Calculated properties

silicon (Si), complex of a substitutional B dopant and Fe in an interstitial position, charge 0, spin 3/2, about C3v symmetry, nucleus: Si with 4 Si at 2.35 to 2.36 Å, 4.54 Å from the atom with the most spin, mean of 3 alike by PBEsol on HSE06 geometries => net spin on the atom (in its Voronoi cell) 0.006 electrons
hafnon (hafnium orthosilicate), oxygen divacancy, charge -1, spin 1/2, about C1 symmetry, nucleus: Hf with 6 O at 2.13 to 2.58 Å, with the most spin by DD-PBE0 on HSE06 geometries (remark: this charge is never the stable one) => net spin on the atom (in its Voronoi cell) 0.347 electrons
gallium(III) nitride (GaN), Fe in an interstitial position, charge +3, spin 5/2, about C3v symmetry, nucleus: Fe with 3 N at 1.94 Å and 6 Ga at 2.43 to 2.54 Å, part of the defect and with the most spin by r2SCAN on HSE06 geometries => net spin on the atom (in its Voronoi cell) 3.664 electrons
sinoite (disilicon dinitride oxide), complex of Al at the Si position and H in an interstitial position, charge -1, spin 1/2, about C1 symmetry, nucleus: Si with 1 O at 1.64 Å and 3 N at 1.68 to 1.74 Å, 3.1 Å from the atom with the most spin by HSE06 (remark: this charge is never the stable one) => net spin on the atom (in its Voronoi cell) 0.001 electrons, net d spin on the atom (in its PAW sphere) 0.001 electrons
monoclinic hafnia, Ta in an interstitial position, charge 0, spin 1/2, about C1 symmetry, nucleus: Hf with 7 O at 2.02 to 2.23 Å, 3.35 Å from the atom with the most spin by PBEsol on HSE06 geometries => net spin on the atom (in its Voronoi cell) 0.002 electrons
4H-silicon carbide, complex of N at the C position and a vacant Si site, 4H polytype, charge -1, spin 1, on the hexagonal site of C and the quasi-cubic site of Si, about Cs symmetry, nucleus: Si with 4 C at 1.84 to 1.90 Å, 1.84 Å from the atom with the most spin, mean of 2 alike by DD-PBE0 on HSE06 geometries => net spin on the atom (in its Voronoi cell) 0.016 electrons
α-quartz silicon dioxide, complex of Ge at the Si position and F in an interstitial position, charge 0, spin 1/2, about C1 symmetry, nucleus: Si with 4 O at 1.61 to 1.62 Å, 4.29 Å from the atom with the most spin by PBEsol on HSE06 geometries (remark: HSE06, which gave the structure, may spread the hole too far) => net spin on the atom (in its Voronoi cell) 0.000 electrons
β-silicon nitride, complex of C at the N position and O in an interstitial position, charge +2, spin 1/2, on the N site with 3 Si at a mean 1.73 Å, about C1 symmetry, nucleus: Si with 3 N at 1.70 to 1.72 Å and 1 C at 1.85 Å, 1.85 Å from the atom with the most spin by DD-PBE0 on HSE06 geometries => net spin on the atom (in its Voronoi cell) 0.001 electrons
diamond (carbon), single vacancy, charge -1, spin 3/2, about Td symmetry, nucleus: C with 4 C at 1.54 to 1.55 Å, 2.44 Å from the atom with the most spin, mean of 12 alike by r2SCAN on HSE06 geometries => net spin on the atom (in its Voronoi cell) 0.034 electrons
gallium(III) arsenide (GaAs), complex of N at the As position and a vacant As site, charge 0, spin 1/2, about C1 symmetry, nucleus: Ga with 4 As at 2.45 to 2.46 Å, 4.08 Å from the atom with the most spin by r2SCAN on HSE06 geometries (remark: this charge is never the stable one) => net spin on the atom (in its Voronoi cell) 0.021 electrons
HfZrO4 [Pc], F on O's site next to a vacancy of O, polar orthorhombic phase, Hf and Zr in alternate (001) planes, charge 0, spin 1/2, on the O site with 2 Hf and 1 Zr at a mean 2.11 Å and the O site with 2 Hf and 2 Zr at a mean 2.19 Å, about C1 symmetry, nucleus: Zr with 6 O at 2.05 to 2.27 Å, 3.53 Å from the atom with the most spin by r2SCAN on HSE06 geometries => net spin on the atom (in its Voronoi cell) 0.132 electrons
zinc-blende SiGe [F-43m], B on Si's site next to a vacancy of Si, an ordered alloy, charge -1, spin 1, about Cs symmetry, nucleus: Si with 4 Ge at 2.40 to 2.43 Å, 5.74 Å from the atom with the most spin, mean of 2 alike by PBEsol on HSE06 geometries => net spin on the atom (in its Voronoi cell) 0.055 electrons